formula & symmetry & theory & optical dielectric constant (real part, 633 nm) & imaginary part of the dielectric constant at a wavelength of 633 nm \\
\hline
hexagonal AuPtSr$_{2}$P$_{2}$ & P$\bar{6}$m2, hexagonal & r2SCAN & 4.4 & 7.6 \\
Ni2In-type AlZr$_{2}$ & - & r2SCAN & 7.4 & 22 \\
orthorhombic AlRhZr$_{2}$ & Amm2, orthorhombic & r2SCAN & -5.8 & 24 \\
orthorhombic La$_{2}$C & Cmce, orthorhombic & r²SCAN+rVV10 & 7.6 & 16 \\
tetragonal Fe$_{2}$Cr & I4/mmm, tetragonal & r2SCAN & 8.9 & 23 \\
orthorhombic Pd$_{5}$La$_{2}$ & Cccm, orthorhombic & r2SCAN & 5.3 & 15 \\
orthorhombic Rh$_{2}$SiSb & Pmn2$_{1}$, orthorhombic & r2SCAN & 12 & 20 \\
tetragonal SnGa$_{3}$In$_{4}$Ba$_{2}$ & P$\bar{4}$m2, tetragonal & r2SCAN & -2.3 & 26 \\